{"formula": "α-Al2O3", "sg": "R-3c", "case": "F on O's site next to N on O's site, charge +1, spin 1/2, about C1 symmetry, nucleus: O with 4 Al at 1.85 to 2.03 Å, 2.72 Å from the atom with the most spin", "xc": "HSE", "p contribution to the site's PAW-sphere spin magnetisation [electrons]": 0.031}